Computed values

- tetragonal TiCoNi2Ge2 in P4mm, No. 99, in the TiPdNi2Ge2 lattice: optB86b-vdW electronic DOS in a window of about ±0.2 eV centered on the Fermi energy 1.215 states/eV per atom, spin polarization around the Fermi energy -31.41 %, maximum local spin moment 1.185 Bohr magnetons
- cubic BaPdZn3 in Pm-3m, No. 221, external pressure of 2 GPa: OFR2 mean atomic volume 22.2 Å3/atom
- monoclinic ordered Mo0.75W0.25O3 in Cm, No. 8, under biaxial strain of +3% in the (001) plane: GLLB-SC directional harmonic mean hole mass ⟨1/mh*⟩⁻¹ 2.637 m_0
- trigonal Mg3Hg3Se5Te in P3m1, No. 156: DFT-PBEsol (remark: without LO-TO splitting) top zone-centre optical mode 292 1/cm
- hexagonal BaAgBi in P63/mmc, No. 194: MACE-MPA-0 (machine-learned potential) formation energy -0.67 eV atom⁻¹
- C16H22O8 in P-1, at 1 GPa: DFT (LDA) theoretical bandgap 2.58 eV
- NbNi2Pt3Al2 in P3m1: MS-B86bl electronic DOS in a window of about ±0.2 eV centered on the Fermi energy 0.513 states/eV per atom
- trigonal KNaMnCl6 in P312, No. 149: DFT (r2SCAN) maximum local spin moment 2.994 Bohr magnetons